Simulation summary

NbCo [Pnma], (001) surface, 5.0 Å film by GAM (remark: doubtful: it includes the strain energy of another functional's geometry) → specific surface energy 2.72 J/m2
PtTi2ScN [I4/mcm, tetragonal], (100)-oriented surface, film thickness 11.4 Å by r2SCAN+SOC (remark: doubtful: it includes the strain energy of another functional's geometry) → specific surface energy 2.09 J/m2